Simulation summary

- TmCuTe2 [R-3m], temperature: 300, grain: 20, mass of: Cu, mass: 109.0: Boltzmann equation in the hybrid HSE06, with Cu's mass set to 109 relative coherence contribution to the lattice thermal conductivity at room temperature (BTE, HSE06, mass of one element modified) 4.00 %, relative contribution of four-phonon processes to the scattering of heat-carrying modes at room temperature, from the HSE06 Boltzmann transport equation with the atomic mass of one element modified 25.0 %, 50% heat accumulation mean free path Λ50 at room temperature from the Boltzmann transport equation (HSE06, mass substitution on one element) 35.5 nm, a-axis phonon thermal conductivity κph at room temperature from HSE06 Boltzmann transport with one element's mass artificially changed 1.88 W m⁻¹ K⁻¹, κL along b at room temperature (BTE, HSE06, one element's mass modified) 1.88 W m⁻¹ K⁻¹, c-axis lattice thermal conductivity κl at room temperature from Boltzmann transport with the HSE06 hybrid functional and a modified mass for one element 2.28 W m⁻¹ K⁻¹